DFT results

Sn<sub>3</sub>Ge<sub>7</sub> (Cm), V<sub>Ge</sub><sup>0</sup> defect (site 2 of 7), 30-atom cell by DFT-PBEsol => average outward displacement of the defect's nearest neighbors -0.362 angstrom, maximum host-atom displacement 0.471 angstrom
LuSH (P4/nmm), neutral H vacancy, 24-atom cell by DFT-r2SCAN => average outward displacement of the defect's nearest neighbors 0.006 angstrom, maximum host-atom displacement 0.067 angstrom
MoWZr<sub>2</sub>S<sub>8</sub> (P3m1), V<sub>S</sub><sup>0</sup> defect (site 6 of 8), 36-atom cell by PBE+D3(BJ) => average outward displacement of the defect's nearest neighbors 0.098 angstrom, maximum host-atom displacement 0.260 angstrom
MgCaLi<sub>4</sub>Si<sub>2</sub> (R3m), V<sub>Li</sub><sup>0</sup> defect (next to 4 Li, 3 Mg and 3 Si), 32-atom cell by DFT-PBEsol => average outward displacement of the defect's nearest neighbors -0.276 angstrom, maximum host-atom displacement 0.977 angstrom
Al<sub>2</sub>GaIn<sub>3</sub>N<sub>6</sub> (P3m1), Al<sub>In</sub><sup>0</sup> defect (site 3 of 3), 36-atom cell by DFT-PBEsol => average outward displacement of the defect's nearest neighbors -0.206 angstrom, maximum host-atom displacement 0.255 angstrom
Mo<sub>3</sub>TiN<sub>4</sub> (P6<sub>3</sub>/mmc), V<sub>Ti</sub><sup>0</sup> defect, 32-atom cell by DFT-PBEsol => average outward displacement of the defect's nearest neighbors 0.037 angstrom, maximum host-atom displacement 0.088 angstrom
B<sub>2</sub>TaNbO<sub>8</sub> (I-4m2), Nb<sub>Ta</sub><sup>0</sup> defect, 48-atom cell by DFT-PBE => average outward displacement of the defect's nearest neighbors 0.000 angstrom, maximum host-atom displacement 0.003 angstrom
ZnMg<sub>2</sub>O<sub>3</sub> (P2<sub>1</sub>/m), V<sub>Zn</sub><sup>0</sup> defect, 24-atom cell by DFT-r2SCAN => average outward displacement of the defect's nearest neighbors 0.095 angstrom, maximum host-atom displacement 0.127 angstrom
Li3Ag (Fm-3m), neutral Li-on-Ag antisite, 32-atom cell by DFT-r2SCAN => average outward displacement of the defect's nearest neighbors 0.080 angstrom, maximum host-atom displacement 0.080 angstrom
NiMn<sub>2</sub>O<sub>3</sub> (P-3m1), Mn<sub>Ni</sub><sup>0</sup> defect, 48-atom cell by DFT-PBE => average outward displacement of the defect's nearest neighbors 0.029 angstrom, maximum host-atom displacement 0.062 angstrom
Zn<sub>5</sub>Mg<sub>3</sub>O<sub>8</sub> (P3m1), V<sub>Mg</sub><sup>0</sup> defect (site 3 of 3), 48-atom cell by DFT-PBEsol => average outward displacement of the defect's nearest neighbors 0.235 angstrom, maximum host-atom displacement 0.295 angstrom
Zr<sub>3</sub>CN<sub>2</sub> (P-3m1), N<sub>C</sub><sup>0</sup> defect, 36-atom cell by DFT-PBEsol => average outward displacement of the defect's nearest neighbors 0.008 angstrom, maximum host-atom displacement 0.021 angstrom
Ga<sub>2</sub>In<sub>2</sub>AsP<sub>3</sub> (R3m), V<sub>In</sub><sup>0</sup> defect (next to 1 As and 3 P), 32-atom cell by DFT-PBE => average outward displacement of the defect's nearest neighbors -0.282 angstrom, maximum host-atom displacement 0.383 angstrom
Al<sub>8</sub>Cu<sub>4</sub>Y (Immm), V<sub>Al</sub><sup>0</sup> defect (10-fold site), 26-atom cell by DFT-PBEsol => average outward displacement of the defect's nearest neighbors -0.081 angstrom, maximum host-atom displacement 0.201 angstrom
MoSTe (P3m1), V<sub>S</sub><sup>0</sup> defect (site 1 of 4), 36-atom cell by PBE+D3(BJ) => average outward displacement of the defect's nearest neighbors 0.042 angstrom, maximum host-atom displacement 0.130 angstrom
rokühnite (H<sub>4</sub>FeO<sub>2</sub>Cl<sub>2</sub>), V<sub>Cl</sub><sup>0</sup> defect, 36-atom cell by DFT-PBE (remark: doubtful: the result may have an error that comes from the set-up or the analysis) => average outward displacement of the defect's nearest neighbors 0.515 angstrom
RuW (P-6m2), Ru<sub>W</sub><sup>0</sup> defect, 36-atom cell by DFT-PBEsol => average outward displacement of the defect's nearest neighbors -0.022 angstrom, maximum host-atom displacement 0.025 angstrom
Mn<sub>3</sub>Ta<sub>3</sub>Sb<sub>2</sub> (Pmm2), V<sub>Mn</sub><sup>0</sup> defect (14-fold site), 32-atom cell by DFT-PBE => average outward displacement of the defect's nearest neighbors 0.008 angstrom, maximum host-atom displacement 0.110 angstrom
AlGaN<sub>2</sub> (P3m1), V<sub>Al</sub><sup>0</sup> defect, 36-atom cell by DFT-PBEsol => average outward displacement of the defect's nearest neighbors 0.226 angstrom, maximum host-atom displacement 0.231 angstrom
Ge3SSeTe (P3m1), neutral S-site vacancy, supercell of 24 atoms by DFT-PBEsol => average outward displacement of the defect's nearest neighbors -0.063 angstrom, maximum host-atom displacement 0.164 angstrom
Ga3P2As (I-4m2), neutral Ga vacancy (next to 4 P), 30-atom cell by DFT-PBEsol => average outward displacement of the defect's nearest neighbors -0.187 angstrom, maximum host-atom displacement 0.188 angstrom
HgCdSSe (R3m), V<sub>Se</sub><sup>0</sup> defect, 28-atom cell by DFT-PBEsol => average outward displacement of the defect's nearest neighbors -0.379 angstrom, maximum host-atom displacement 0.731 angstrom
Cs5AgSe3 (P31m), neutral Se vacancy, 27-atom cell by DFT-PBE => average outward displacement of the defect's nearest neighbors -2.373 angstrom, maximum host-atom displacement 2.388 angstrom
Mo<sub>3</sub>WS<sub>4</sub>Se<sub>4</sub> (P3m1), V<sub>Mo</sub><sup>0</sup> defect (next to 3 S and 3 Se), 36-atom cell by PBE+D3(BJ) => average outward displacement of the defect's nearest neighbors -0.015 angstrom, maximum host-atom displacement 0.154 angstrom